{"formula": "Ga on Si's site near the interface of Si3N4 on the polar faces of GaN", "case": "4.0 Å into the amorphous Si3N4 from interface 1, the Ga face, (0001), of GaN against Si3N4, at a site bonded to 4 N", "xc": "DFT (r2SCAN)", "remark": "one site in one model; shallow levels aren't counted; its rebonding leaves an atom further out short of a bond", "stable defect charge at EF − EV = 0, with EV that of GaN [e]": 1, "stable charge state at the CBM of GaN [e]": -1}
{"formula": "an O vacancy with 2 N in place of 2 O beside it near the interface of Al2O3 on GaN(0001)", "case": "0.8 Å into the amorphous Al2O3 from interface 1, the Ga face, (0001), of GaN against Al2O3", "xc": "TASK", "remark": "one site in one model; shallow levels aren't counted; involves a charge at which two N have bonded as N2 or its anion; the defect moves or rebonds away from this site; includes a wider rearrangement of the stack", "stable defect charge at EF − EV = 0, with EV that of GaN [e]": 4, "stable charge state at the CBM of GaN [e]": 0.00}